Calculated properties

rhombohedral NV2Zn (space group R-3m), on the lattice of Ti2ZnN by optB88-vdW → D(E) averaged from about 0.2 eV below to about 0.2 eV above EF 0.712 states/eV per atom, average Fermi velocity 2.693 10⁵ m/s
trigonal NbP2V (space group P-3m1) by HSEsol → volume 14 Å^3/atom
VTiSi2C4 (space group P3m1) by BLYP (remark: doubtful: the average over energy may be far from the value at the Fermi level itself, and can even change the other way) → D(E) averaged from about 0.2 eV below to about 0.2 eV above EF 0.352 states/eV per atom
omega-Nb (space group P6/mmm), -1.5% uniaxial strain along [1-100] by PBEsol (remark: without LO-TO splitting) → top zone-centre optical mode 203 1/cm
rhombohedral NiO3Zr (space group R-3), +1% biaxial strain in the (10-10) plane by PBEsol → highest spin moment of any atom 1.561 μB, energy difference ΔE with respect to the unstrained lattice 1.467 meV atom⁻¹, average in-plane stress (tensile positive) 2.115 GPa
orthorhombic O8SiTiZr2 (space group Cmm2) by HSE06 → computed minimum direct band gap 3.865 eV
tetragonal Al4GaP5 (space group I-4), on the lattice of GaAl4As5 by r2SCAN → average nearest-neighbor distance 2.457 angstrom, ⟨dNN⟩ (P site, 4-fold coordination) 2.458 angstrom
Mg3Hf4Zr2 (space group P-1), at 2 GPa by HSE06 → volume 23 Å^3/atom
cubic double perovskite Ba2O6ScTa by MACE-MPA-0 (machine-learned potential) → volume 14 Å^3/atom
tetragonal EuGe3Pd (space group I4mm), on the lattice of EuNiGe3 by r2SCAN → total magnetic moment per atom 1.4 μB per atom
tetragonal Ba2H2Se (space group I4/mmm), -0.5% biaxial strain in the (100) plane by WC → energy difference ΔE with respect to the unstrained lattice 0.386 meV atom⁻¹, average in-plane stress (tensile positive) -0.430 GPa
trigonal As3B4Ga2Sb3 (space group P3m1) by PBEsol → ΔHf 0.2 eV/atom
tetragonal Cs3H4KPt2 (space group P-4m2), on the lattice of KRb3Pt2H4 by DD-r2SCANH → computed band gap Eg 3.5 eV
Mo5Ir (space group Cmmm) by r2SCAN+SOC → volume 15 Å^3/atom
rhombohedral BaHfSe3 (space group R-3c) by HSE06 → ΔHf -1.8 eV/atom
cubic AgF6S (space group Fm-3m) by HSE06 → ΔHf -1.3 eV/atom